DD-PBE0 on HSE06 geometries run on 4H-SiC [P63mc], C on Si's site next to N on C's site, 4H polytype, charge 0, spin 1/2, on the hexagonal site of C and the quasi-cubic site of Si, about Cs symmetry, nucleus: Si with 4 C at 1.87 to 1.90 Å, 2.66 Å from the atom with the most spin, mean of 2 alike (remark: the isotropic part lacks core polarization) finished: isotropic HFCC of ²⁹Si = -67.9 MHz, anisotropic ²⁹Si hyperfine constant b (A∥ = a + 2b) = -3.65 MHz